1. amorphous SiO2 with 4.1 OH/nm², band of the O-H stretch of hydrogen-bonded OH bonded to Si (the lower in wavenumber of 2 such; one mode per cell) at the reacting site before the step O-H* + Hf(NEtMe)4 → O-Hf(NEtMe)3* + HNEtMe, A_cell = 1.5 nm²: rev-vdW-DF2 (remark: one small patch, and a learned potential made the glass) mean length of the bonds involved in the stretch 0.992 Å
2. bare Si(001) slab with the (2×1) reconstruction, band of the Si-Si stretch of SiH3 bonded to Si (mixed with the motion of the slab's own bonds; one mode per cell) at the reacting site after the step SiH4(g) → SiH3* + H* (at the two atoms of one dimer (bare Si and bare Si)), A_cell = 2.4 nm²: DFT-PBEsol (remark: the product may have lower forms) mean length of the bonds involved in the stretch 2.351 Å